Within HISS, interstitial H near the interface of nitrided SiO2 on Si(110) (on the a-SiO2 side, 5.1 Å from interface 2, bonds: 1 O at charge +1, 1 Si at charge -1) (remark: one site in one model; a metastable level in HSE06; its depth differs with its charge; the same calculation in HSE06 missed its lab check) is found to have a defect level (0/-1) above EV of silicon of 0.12 eV.